DFT results

Task: estimate the r2SCAN meta-GGA result for AlB2-type HfB2 (P6/mmm, hexagonal) (uniaxially strained by +3% along [11-20]).
Answer: lattice constant a 3.157 Å, lattice constant c 3.454 Å, density 10.98 g/cm³, mean distance to the nearest neighbour 2.036 Å, shortest distance from B to its first shell of neighbours 1.802 Å and longest distance from B to its first shell of neighbours 1.854 Å
Experiment gives unstrained HfB2 (C32, P6/mmm) a = 3.14, c = 3.47 Å. Experiment gives unstrained HfB2 (P6/mmm) a density of 11.2 g/cm³ (ceramic, bulk density).

Task: estimate the r2SCAN meta-GGA result for ordered Sc0.5Al0.5N (P2/m, monoclinic).
Answer: volume 10 Å³/atom

Task: estimate the r2SCAN+D3(BJ)-ATM result for GeZrSnO6 (Cm).
Answer: hole mass (harmonic mean over directions) 3.786 m_e

Task: estimate the r2SCAN meta-GGA result for AgCuGa2Se4 (I-42m, tetragonal).
Answer: volume 23 Å³/atom